Calculated properties

1. PtAu₂Cu₃ in C2/m: r²SCAN density of states N(E) averaged over approximately EF ± 0.4 eV 0.286 states/eV per atom
2. SrCuO₂ in Cmcm, Br at the O position (3-fold site), 1-in-16 replacement: optB86b-vdW+U density of states N(E) averaged over approximately EF ± 0.4 eV 0.198 states/eV per atom